First-principles data

CH$_2$C(C)CHCHC(ads) → CHCHC(ads) + CH$_2$CC(ads) on ScSi(010) (Sc/Si termination, cell axes c < a < b) was studied in harmonic transition-state theory on r2SCAN+rVV10//rev-vdW-DF2 (remark: the same calculation in rev-vdW-DF2 missed its lab check on barriers), where its log10 of the forward rate constant in s⁻¹ (200 °C) equals -1.1, its log10 of the forward rate constant in s⁻¹ (300 °C) equals 1.5, its log10 of the forward rate constant in s⁻¹ (400 °C) equals 3.3 and its log10 of the backward rate constant in s⁻¹ (300 °C, per site at unit coverages) equals 2.4.
Na on Zn's site next to Si on Zn's site in wurtzite ZnO in P63mc (charge +1, atom: Na with 4 O at 2.16 to 2.26 Å, part of the defect) was studied in PBEsol ΔSCF on r2SCAN geometries (remark: such values missed their lab check, which had only other elements), where its core-level Na 1s binding-energy shift (relative to Na on Zn's site at charge -1) equals 1.02 eV.
an isolated Xe⁰–Ba⁰ atom pair (lowest state found, E(AB) − E(A) − E(B)) was studied in scalar-relativistic r2SCAN (remark: not checked against measurements), where its interaction energy (2.4 Å apart) equals 4.317 eV, its interaction energy (2.6 Å apart) equals 2.293 eV, its interaction energy (2.8 Å apart) equals 1.223 eV, its interaction energy (3 Å apart) equals 0.670 eV, its interaction energy (3.25 Å apart) equals 0.343 eV and its interaction energy (3.5 Å apart) equals 0.201 eV.
Within ωB97M-V//PBE0-D3(BJ), the gas-phase reaction BiH2(NEt2) → BiH3 + EtN=CHMe (remark: not checked against measurements) is found to have an activation enthalpy at 298 K (one step) of 244.4 kJ/mol, a Gibbs energy of activation at 298 K and 1 bar (one step) of 245 kJ/mol, a Gibbs energy of activation at 500 K and 1 bar (one step) of 244 kJ/mol and a Gibbs energy of activation at 700 K and 1 bar (one step) of 243 kJ/mol.
Within r2SCAN+rVV10//rev-vdW-DF2, cyclo[CH$_2$CH$_2$CH$_2$CH$_2$CH]* on N/Ti-terminated TiN(100) (remark: the same calculation in rev-vdW-DF2 missed its lab check) is found to have a formation energy (against CH4(g) and H2(g)) of 4.04 eV.
the gas-phase dissociative electron attachment e⁻ + (SiMeCl2)2 → CH3SiCl2SiCl2⁻ + CH3 (parent molecule: 1,1,2,2-tetrachloro-1,2-dimethyldisilane) was studied in ωB97M-V//ωB97X-D3(BJ) (remark: not checked against measurements), where its thermochemical threshold energy at 0 K equals 0.91 eV.
the gas-phase dissociation PCl2(NEt2) → PCl(NEt2) + Cl was studied in ωB97M-V//ωB97X-D3(BJ) (remark: not checked against measurements), where its bond dissociation energy at 0 K equals 3.57 eV.
Tetrakis(dimethylamido)zirconium adsorbed on amorphous SiO2 with 4.1 OH per nm² (1.45 nm² cell, gas at 10 Pa) was studied in transition-state theory on r2SCAN+rVV10 (remark: not checked against measurements; one patch of a glass that a learned potential made; the slab has a lower form), where its log10 of the equilibrium fractional coverage by the intact molecule, ignoring reactions (250 °C) equals -4.5.